First-principles data

Gd(SO4)Cl in P21/c by DFT-r2SCAN => cell volume per atom 14.6 Å³/atom